{"compound": "the reaction cyclo[CH2CH2CH2CHCH]* → cyclo[CH2CH2CHCHCH]* + H* on Ni/Si-terminated NiSi(010) (axes b < a < c)", "method": "optB88-vdW//rev-vdW-DF2", "remark": "not checked against measurements", "ΔE_rxn (species adsorbed separately) [eV]": 0.30}
{"compound": "Si(110), with one H on each top Si atom", "system": "etch step F2(g) → F (on a further H) + F (on a further Si), with the surface's Si-H parted, which frees HF (the first reaction of F2 near the Si-H end group's bond of (*Si)(*SiH)2SiH), 1.25 nm² cell", "method": "rev-vdW-DF2//r2SCAN+rVV10", "remark": "not checked against measurements", "product energy minus the sum of the isolated reactant energies [eV]": -6.68}
{"compound": "amorphous MgAl2O4", "system": "reaction Al-O + HF → Al-F + H-O of one molecule with one Al-O bond, at one 1.73 Å bond picked as typical, with the attacked Al bonded to 4 O, and the leaving O to 2 Al and 2 Mg at angles of 118°, 127° and 130° to the bond", "method": "r2SCAN on r2SCAN+rVV10 geometries", "remark": "the same calculation in r2SCAN+rVV10 missed its lab check on reaction energies; a learned potential made the glass; other bonds change too; the search is unsure in glasses with a metal; the molecule falls apart with no barrier; the attacked bond doesn't fully break", "E(product) − E(empty glass) − E(free molecule) [eV]": -0.40}
{"compound": "elementary step *CH3CHCHC → *CH2CHCHC + *H on tetragonal-phase MoSi2(110) with mixed Mo/Si termination", "method": "optB88-vdW//rev-vdW-DF2", "remark": "not checked against measurements", "ΔE_rxn (species adsorbed separately) [eV]": 0.39}
{"compound": "loss of one H atom from adsorbed CH3C(CH)NCCHN to the Co/Si-terminated CoSi2(110) surface, leaving CH2C(CH)NCCHN* and H*", "method": "RPBE//rev-vdW-DF2", "remark": "not checked against measurements", "ΔE_rxn (species adsorbed separately) [eV]": 0.87}
{"compound": "CH3Br* → CH3* + Br* step on Al-terminated D0₂₃-ZrAl3(110)", "method": "r2SCAN+rVV10//rev-vdW-DF2", "remark": "not checked against measurements", "ΔE_rxn (species adsorbed separately) [eV]": -2.12}
{"compound": "surface step RuCl2* + H* → RuCl* + HCl* on the Al/Ru-terminated (110) face of RuAl", "method": "r2SCAN+rVV10//rev-vdW-DF2", "remark": "this method puts whole depositions too far uphill; the slab's lower magnetic state isn't used", "ΔE_rxn (species adsorbed separately) [eV]": 1.62}
{"compound": "H2O* → OH* + H* on Ru(0001) at a DMBD precoverage of 1.3 nm⁻²", "system": "1.59 nm² cell, dmbd: 2,3-dimethylbutadiene", "method": "r2SCAN+rVV10//rev-vdW-DF2", "remark": "not checked against measurements", "ΔE_rxn (species adsorbed separately) [eV]": -0.50}
{"compound": "GeS2 (amorphous)", "system": "reaction S-S + HCl → S-Cl + H-S of one molecule with one S-S bond, single bond picked as typical, 2.06 Å, attacked S with S/Ge neighbour counts 1/1, leaving S with S/Ge counts 1/1, angle 100° to the bond", "method": "PBE0-D3(BJ) on r2SCAN+rVV10 geometries", "remark": "the same calculation in r2SCAN+rVV10 missed its lab check on reaction energies; a learned potential made the glass; the molecule splits at another bond first", "E(product) − E(empty glass) − E(free molecule) [eV]": 0.66}
{"compound": "the reaction Ir(MeCp)(chd)* → Ir(cyclo[C(CH2)CHCHCHCH])(chd)* + H* on Ir(100)", "system": "chd: 1,3-cyclohexadiene", "method": "r2SCAN+rVV10//rev-vdW-DF2", "remark": "this method puts whole depositions too far uphill; an adsorbate's ring lies on the surface, and has nearly left its metal", "ΔE_rxn (species adsorbed separately) [eV]": -1.63}
{"compound": "decomposition of SiH4* to SiH3* + H* over silicon-terminated NiSi2(111) with preadsorbed nickel (13.0 atoms/nm²)", "system": "periodic surface cell of 1.15 square nanometres", "method": "r2SCAN+rVV10//rev-vdW-DF2", "remark": "not checked against measurements", "ΔE_rxn (species adsorbed separately) [eV]": -0.64}
{"compound": "Pt(cod)* + O* → Pt(cyclo[CH2CH2CHCHCH2CHCHCH])* + OH* on Pt(111)", "system": "cod: 1,5-cyclooctadiene", "method": "optB88-vdW//rev-vdW-DF2", "remark": "this method puts whole depositions too far uphill", "ΔE_rxn (species adsorbed separately) [eV]": 0.37}
{"compound": "NO* → N* + O* step on the mixed Hf–N-terminated HfN(100) slab", "method": "RPBE//rev-vdW-DF2", "remark": "not checked against measurements", "ΔE_rxn (species adsorbed separately) [eV]": -1.44}
{"compound": "step SiH4* + F* -> SiH3* + HF* on Si-terminated tetragonal WSi2(112) at 16.9 F per nm² precoverage", "system": "periodic surface cell of 1.24 square nanometres", "method": "RPBE//rev-vdW-DF2", "remark": "not checked against measurements; the surface itself rearranges; the layer rearranges into a lower form than its reference; the layer rearranges into a higher form than its reference, and a lower one may exist; the layer has a lower arrangement that the search missed; may include a further rebuilding of the surface", "ΔE_rxn (species adsorbed separately) [eV]": 1.07}
{"compound": "reaction Al(CH3CH(CH2)CH3)(Cp)* → Al(CH3CH(CH2)CH3)* + (Cp)* on Al/Cu-terminated θ-CuAl2(101)", "method": "optB88-vdW//rev-vdW-DF2", "remark": "this method puts whole depositions too far uphill", "ΔE_rxn (species adsorbed separately) [eV]": -0.03}
{"compound": "elementary step cyclo[CH(CH2CH3)CH2CH2CH2CH2]* → cyclo[C(CH2CH3)CH2CH2CH2CH2]* + H* on the Rh(100) surface", "method": "optB88-vdW//rev-vdW-DF2", "remark": "not checked against measurements", "ΔE_rxn (species adsorbed separately) [eV]": 0.17}
{"compound": "a-Si:H (10% H, H12Si108 cell)", "system": "reaction Si-Si + HCl → Si-Cl + H-Si of one molecule with one Si-Si bond, attack on Si bonded to 4 Si at one representative 2.37 Å bond, displacing Si bonded to 4 Si at 90°, 96° and 116° to the breaking bond", "method": "r2SCAN on r2SCAN+rVV10 geometries", "remark": "the same calculation in r2SCAN+rVV10 missed its lab check on reaction energies; a learned potential made the glass; some cells of the glass have a lower form; the molecule splits at another bond first", "E(product) − E(empty glass) − E(free molecule) [eV]": 1.37}
{"compound": "TeO2 (amorphous)", "system": "reaction Te-O + NH3 → Te-NH2 + H-O of one molecule with one Te-O bond, one bond chosen as representative, 1.99 Å long, coordination 4 O at the attacked Te and 2 Te at the leaving O, angle at that O 126°", "method": "r2SCAN+rVV10", "remark": "this method missed its lab check on reaction energies; a learned potential made the glass; other bonds change too", "E(product) − E(empty glass) − E(free molecule) [eV]": 0.88}
{"compound": "the reaction SiH2Cl2* → SiHCl2* + H* on Si-terminated NbSi2(10-12) precovered with 13.7 Si per nm²", "system": "1.53 nm² cell", "method": "RPBE//rev-vdW-DF2", "remark": "not checked against measurements; the surface itself rearranges; the layer has a lower arrangement that the search missed", "ΔE_rxn (species adsorbed separately) [eV]": -0.98}
{"compound": "amorphous InGaZnO4", "system": "reaction In-O + HCl → In-Cl + H-O of one molecule with one In-O bond, at one 2.2 Å bond picked as typical, with the attacked In bonded to 5 O, and the leaving O to 2 Zn and 2 In at angles of 103°, 104° and 105° to the bond", "method": "r2SCAN+rVV10", "remark": "this method missed its lab check on reaction energies; a learned potential made the glass; other bonds change too; the search is unsure in glasses with a metal; the molecule falls apart with no barrier", "E(product) − E(empty glass) − E(free molecule) [eV]": 0.74}
{"compound": "the reaction cyclo[CH2CH2CH2CHCHCH]* → chd* + H* on Si/Ti-terminated Ti5Si3(0001)", "system": "chd: 1,3-cyclohexadiene", "method": "rev-vdW-DF2", "remark": "not checked against measurements; the program warned about an electronic state", "ΔE_rxn (species adsorbed separately) [eV]": -1.15}
{"compound": "As2Se3 (amorphous)", "system": "reaction As-As + HF → As-F + H-As of one molecule with one As-As bond, on average for 3 bonds taken as representative", "method": "rev-vdW-DF2 on r2SCAN+rVV10 geometries", "remark": "the same calculation in r2SCAN+rVV10 missed its lab check on reaction energies; a learned potential made the glass", "E(product) − E(empty glass) − E(free molecule) [eV]": 0.53}
{"compound": "SiBrN(CH3)2* → N(CH3)2* + SiBr* on Si-terminated Mo5Si3(110)", "method": "optB88-vdW//rev-vdW-DF2", "remark": "not checked against measurements", "ΔE_rxn (species adsorbed separately) [eV]": -0.33}
{"compound": "AlH2Cl_ads → AlHCl_ads + H_ads on aluminum-terminated Ni2Al3(10-11)", "method": "RPBE//rev-vdW-DF2", "remark": "this method puts whole depositions too far uphill", "ΔE_rxn (species adsorbed separately) [eV]": -0.18}